With r²SCAN, we obtain for Zr6Ta2NbC2N7 (P6_3mc) a shear modulus of 173 GPa and a Young's modulus of 432 GPa. Calculations on Hg2GeTe4 (I-4) with r²SCAN+rVV10 yield a shear modulus of 16 GPa and a Young's modulus of 42 GPa. Calculations on LiNiCo2O4 (Imma) with r²SCAN+U yield a shear modulus of 82 GPa and a Young's modulus of 212 GPa. With r²SCAN+U, we obtain for MnFeF6 (P-1) a shear modulus of 34 GPa and a Young's modulus of 75 GPa. With r²SCAN, we obtain for ZrTiMnFe3 (R3m) a shear modulus of 85 GPa and a Young's modulus of 211 GPa. Calculations on Zr2Mn3Ga (R-3m) with r²SCAN yield a shear modulus of 76 GPa and a Young's modulus of 179 GPa. With r²SCAN, we obtain for ErMn2Ge2 (I4/mmm) a shear modulus of 50 GPa and a Young's modulus of 125 GPa. Calculations on Mg2(CH2O2N)(BO3) (Ama2) with r²SCAN+rVV10 yield a shear modulus of 11 GPa and a Young's modulus of 30 GPa. Calculations on VSe2 (P-3m1) with LDA yield a shear modulus of 36 GPa and a Young's modulus of 89 GPa. Calculations on MnMoN2 (R3m) with r²SCAN yield a shear modulus of 127 GPa and a Young's modulus of 327 GPa. Calculations on CrRu4 (R-3m) with r²SCAN yield a shear modulus of 155 GPa and a Young's modulus of 389 GPa. Calculations on Co2Mn3SiO10(OH)2 (Pm) with r²SCAN+rVV10 yield a shear modulus of 157 GPa and a Young's modulus of 383 GPa. With r²SCAN, we obtain for Fe5Ta3O15 (C2/c) a shear modulus of 48 GPa and a Young's modulus of 129 GPa. Calculations on Nb4Fe2Ge (Cmmm) with r²SCAN yield a shear modulus of 94 GPa and a Young's modulus of 240 GPa. With r²SCAN, we obtain for La2Co4Cu5Ag (C2/m) a shear modulus of 37 GPa and a Young's modulus of 100 GPa. Calculations on Co3Ni (P6_3/mmc) with r²SCAN yield a shear modulus of 114 GPa and a Young's modulus of 293 GPa.